Calculated properties

When GaV2O5 (C2/c) is calculated with r²SCAN+U, the elastic constant C44 is 70.5 GPa, the elastic constant C55 is 73.0 GPa, the elastic constant C66 is 108 GPa, the elastic constant C15 is -1.9 GPa, the elastic constant C25 is 3.6 GPa and the elastic constant C35 is -10.3 GPa.
When Nb1 O4 Sc1 (No. 65) is calculated with DFT-r2SCAN, the elastic constant C11 is 490 GPa, the elastic constant C12 is 27.8 GPa, the elastic constant C13 is 151 GPa, the elastic constant C22 is 327 GPa, the elastic constant C23 is 124 GPa and the elastic constant C33 is 469 GPa.
When F8 Si1 Zn2 (No. 12) is calculated with DFT-r2SCAN, the elastic constant C46 is 3.4 GPa.
When Ga1 Ge3 Mg4 (No. 25) is calculated with DFT-r2SCAN, the elastic constant C44 is 11.2 GPa, the elastic constant C55 is 14.0 GPa and the elastic constant C66 is 20.9 GPa.
When C1 Mn1 Ti1 (No. 189) is calculated with DFT-r2SCAN, the elastic constant C11 is 582 GPa, the elastic constant C12 is 181 GPa, the elastic constant C13 is 148 GPa, the elastic constant C33 is 573 GPa and the elastic constant C44 is 223 GPa.
When Ti4SiC2S (P-6m2) is calculated with DFT-r2SCAN, the elastic constant C11 is 335 GPa, the elastic constant C12 is 88.5 GPa, the elastic constant C13 is 103 GPa, the elastic constant C33 is 358 GPa and the elastic constant C44 is 156 GPa.
When Ag1 O6 Y3 (No. 2) is calculated with DFT-r2SCAN, the elastic constant C44 is 67.1 GPa, the elastic constant C55 is 83.3 GPa, the elastic constant C66 is 52.1 GPa, the elastic constant C14 is 4.0 GPa, the elastic constant C15 is -9.9 GPa and the elastic constant C16 is -5.4 GPa.
When Cu8Ge3 (C2/m) is calculated with DFT-r2SCAN, the elastic constant C46 is -9.0 GPa.
We ran r²SCAN+rVV10 on In1 P3 Sr3 (No. 64) and found that its elastic constant C11 is 79.1 GPa, its elastic constant C12 is 40.2 GPa, its elastic constant C13 is 26.9 GPa, its elastic constant C22 is 58.4 GPa, its elastic constant C23 is 44.2 GPa and its elastic constant C33 is 91.3 GPa.
We ran DFT-r2SCAN on VCrNiPt (Pmmm) and found that its elastic constant C44 is 154 GPa, its elastic constant C55 is 145 GPa and its elastic constant C66 is 145 GPa.
When Na1 P2 S6 Yb1 (No. 2) is calculated with DFT-r2SCAN, the elastic constant C45 is -0.4 GPa, the elastic constant C46 is 0.2 GPa and the elastic constant C56 is -2.5 GPa.
We ran DFT-r2SCAN on Ca1 In2 Sr1 Zn2 (No. 164) and found that its elastic constant C11 is 116 GPa, its elastic constant C12 is 25.0 GPa, its elastic constant C13 is 15.6 GPa, its elastic constant C33 is 64.1 GPa, its elastic constant C44 is 25.6 GPa and its elastic constant C14 is 1.5 GPa.
We ran DFT-r2SCAN on Zr2Co2Sn (Cmmm) and found that its elastic constant C44 is 66.5 GPa, its elastic constant C55 is 52.7 GPa and its elastic constant C66 is 76.9 GPa.
We ran r²SCAN+U on SrZnCr(PO4)2 (P-1) and found that its elastic constant C24 is -18.5 GPa, its elastic constant C25 is 12.2 GPa, its elastic constant C26 is 11.8 GPa, its elastic constant C34 is -3.7 GPa, its elastic constant C35 is 13.3 GPa and its elastic constant C36 is 5.4 GPa.
We ran DFT-r2SCAN on Lu2ZnS4 (Pnma) and found that its elastic constant C44 is 35.7 GPa, its elastic constant C55 is 35.3 GPa and its elastic constant C66 is 32.8 GPa.
When Ca12Zn5In (Immm) is calculated with DFT-r2SCAN, the elastic constant C11 is 44.5 GPa, the elastic constant C12 is 17.3 GPa, the elastic constant C13 is 21.6 GPa, the elastic constant C22 is 45.4 GPa, the elastic constant C23 is 14.6 GPa and the elastic constant C33 is 40.4 GPa.
We ran DFT-r2SCAN on Zn2Sn (Imm2) and found that its elastic constant C44 is 22.6 GPa, its elastic constant C55 is 34.7 GPa and its elastic constant C66 is 26.0 GPa.
When Pt1 S1 Sc2 (No. 63) is calculated with DFT-r2SCAN, the elastic constant C11 is 168 GPa, the elastic constant C12 is 51.6 GPa, the elastic constant C13 is 111 GPa, the elastic constant C22 is 212 GPa, the elastic constant C23 is 80.2 GPa and the elastic constant C33 is 174 GPa.
We ran DFT-r2SCAN on Au1 Ni2 Zr2 (No. 127) and found that its elastic constant C11 is 256 GPa, its elastic constant C12 is 111 GPa, its elastic constant C13 is 123 GPa, its elastic constant C33 is 228 GPa, its elastic constant C44 is 64.0 GPa and its elastic constant C66 is 80.2 GPa.
We ran r²SCAN+rVV10 on Al1 Cd1 Cu1 Te3 (No. 8) and found that its elastic constant C11 is 89.6 GPa, its elastic constant C12 is 30.2 GPa, its elastic constant C13 is 37.7 GPa, its elastic constant C22 is 84.9 GPa, its elastic constant C23 is 39.5 GPa and its elastic constant C33 is 80.2 GPa.
We ran DFT-r2SCAN on Al1 In1 La1 Y1 (No. 99) and found that its elastic constant C11 is 70.1 GPa, its elastic constant C12 is 49.4 GPa, its elastic constant C13 is 49.5 GPa, its elastic constant C33 is 75.7 GPa, its elastic constant C44 is 49.7 GPa and its elastic constant C66 is 52.6 GPa.
When C12H8MnN8 (P21) is calculated with r²SCAN+rVV10, the elastic constant C44 is 2.5 GPa, the elastic constant C55 is 2.3 GPa, the elastic constant C66 is 9.7 GPa, the elastic constant C15 is 0.2 GPa, the elastic constant C25 is 0.9 GPa and the elastic constant C35 is -4.3 GPa.
When C18H32N4O4 (P-1) is calculated with r²SCAN+rVV10, the elastic constant C24 is -1.2 GPa, the elastic constant C25 is -2.6 GPa, the elastic constant C26 is 3.3 GPa, the elastic constant C34 is 2.4 GPa, the elastic constant C35 is -3.7 GPa and the elastic constant C36 is -0.5 GPa.
When Au1 Cl4 Li1 (No. 15) is calculated with DFT-r2SCAN, the elastic constant C46 is 2.6 GPa.
When Zr2VMn3 (R-3m) is calculated with DFT-r2SCAN, the elastic constant C11 is 206 GPa, the elastic constant C12 is 39.9 GPa, the elastic constant C13 is 37.5 GPa, the elastic constant C33 is 153 GPa, the elastic constant C44 is 53.7 GPa and the elastic constant C14 is 3.5 GPa.
When Ba1 S4 Sn1 Sr2 (No. 74) is calculated with r²SCAN+rVV10, the elastic constant C44 is 20.0 GPa, the elastic constant C55 is 19.7 GPa and the elastic constant C66 is 52.1 GPa.
When Ba2 In6 Mg1 (No. 164) is calculated with DFT-r2SCAN, the elastic constant C11 is 60.2 GPa, the elastic constant C12 is 25.1 GPa, the elastic constant C13 is 25.1 GPa, the elastic constant C33 is 71.6 GPa, the elastic constant C44 is 23.3 GPa and the elastic constant C14 is 3.3 GPa.
When Ba2SiSe3S (P21/m) is calculated with r²SCAN+rVV10, the elastic constant C46 is -2.2 GPa.
We ran DFT-r2SCAN on Ga3 Ir1 Zr2 (No. 8) and found that its elastic constant C46 is 4.4 GPa.
We ran r²SCAN+rVV10 on C16H10Cu3N7S3 (No. 1) and found that its elastic constant C45 is 0.5 GPa, its elastic constant C46 is -1.6 GPa and its elastic constant C56 is 1.5 GPa.
We ran DFT-r2SCAN on Au4 Mg1 Pd1 (No. 12) and found that its elastic constant C46 is -12.7 GPa.
We ran DFT-r2SCAN on Co5 Ga4 Zn1 (No. 123) and found that its elastic constant C11 is 239 GPa, its elastic constant C12 is 120 GPa, its elastic constant C13 is 115 GPa, its elastic constant C33 is 258 GPa, its elastic constant C44 is 123 GPa and its elastic constant C66 is 125 GPa.